{"formula": "reaction AlH2(Cp)* → AlH2* + (Cp)* on Al-terminated RuAl(100)", "xc": "harmonic transition-state theory on r2SCAN+rVV10//rev-vdW-DF2", "remark": "the same calculation in rev-vdW-DF2 missed its lab check on barriers", "log10 of the rate constant of the forward reaction in s⁻¹ at 200 °C": 3.8, "log10 of the rate constant of the forward reaction in s⁻¹ at 300 °C": 5.3, "log10 of the rate constant of the forward reaction in s⁻¹ at 400 °C": 6.4, "lg(k_rev/s⁻¹) at 300 °C, site-normalised, unit coverages": 8.5, "log10 γ at 300 °C, γ = reaction probability per gas-surface collision": 0.0}
{"formula": "Ge-doped monoclinic ZrO₂ (P21/c) with 12.5% of the cations substituted and the dopants clustered on neighboring sites", "case": "stress-free, Zr28Ge4O64 cell", "xc": "r2SCAN+rVV10", "remark": "not checked against measurements; the monoclinic phase is strongly distorted", "Hill bulk modulus, BH [GPa]": 203, "arithmetic mean of the Voigt and Reuss shear moduli [GPa]": 84}